| formula | space group | case | functional | remark | result |
|---|---|---|---|---|---|
| monoclinic Ge2Sn3C3 | Pm, no. 6 | -0.75% strain applied along the [100] axis | DFT-PBEsol | - | density of states within about 0.2 eV of the Fermi energy 0.071 states/eV per atom; elastic strain energy 0.380 meV per atom; σ_uniaxial (tensile > 0) -0.865 GPa |
| rhombohedral Ge2S3H2 | R-3, no. 148 | under 4.5 GPa | r2SCAN+D3(BJ) | - | volume per atom 17 Å³/atom |
| trigonal ScTiPbN | P-3m1, no. 164 | - | DFT (r2SCAN) | - | bulk modulus B0 119 GPa |
| trigonal IrCoCu2Al6 | P3m1, no. 156 | - | WC | doubtful: it includes the strain energy of another functional's geometry | ΔEf -0.5 eV atom⁻¹ |
| orthorhombic Ta5Ni | Cmmm, no. 65 | - | EAM (force field) | without LO-TO splitting | maximum zone-center phonon frequency (no LO-TO splitting) 171 cm^-1 |
| trigonal Fe7Al2 | P-3m1, no. 164 | - | MEAM (force field) | - | volume per atom 12 Å³/atom |
| tetragonal Mn3Pt12Cu | P4/mmm, no. 123 | - | hybrid DFT (HSE06) | - | magnetization M 1.0 μB per atom |
| cubic Li3VTe4 | P-43m, no. 215 | - | hybrid DFT (HSE06) | - | electron band mass 1.93 mₑ |
| tetragonal CoNiGa2 | P4/mmm, no. 123 | 11% unlike-species pairs, P4/mmm ordering | DFT-PBEsol | - | ΔEf -0.4 eV atom⁻¹ |
| Gd2BiO2 | I4/mmm | - | DFT (r2SCAN) | - | magnetization M 2.8 μB per atom |
| orthorhombic Pd2Ge3Si | Aem2, no. 39 | - | PET-OMat-S (machine-learned potential) | - | lowest zone-center optical phonon frequency (negative if imaginary) 42.65 cm^-1 |
| CuNi5Mn2 | I4/mmm | - | DFT (LDA) | - | density of states within about 0.2 eV of the Fermi energy 1.094 states/eV per atom; electron spin polarization in an energy window around EF 31.30 %; max. atomic spin moment ms 3.049 μB |
| cubic Cs2KVBr6 | Fm-3m, no. 225 | treated as non-magnetic | MS2 | doubtful: it includes the strain energy of another functional's geometry | energy relative to the solution obtained from ferromagnetic initial spins 1364 meV per V atom |
| Zr3Fe8Zn | R3m | spins ferromagnetic | DFT (r2SCAN) | - | density of states within about 0.4 eV of the Fermi energy 0.625 states/eV per atom; electron spin polarization in an energy window around EF -17.64 %; max. atomic spin moment ms 2.261 μB |
| monoclinic Rb2LaLuTe4 | P2/m, no. 10 | - | DFT-PBEsol | - | ΔEf -1.4 eV atom⁻¹ |
| Pb3CdS2Se2 | R3m | -1.5% biaxial strain in the (11-20) plane | GW (G0W0@r2SCAN) | - | calculated Eg^dir 0.982 eV |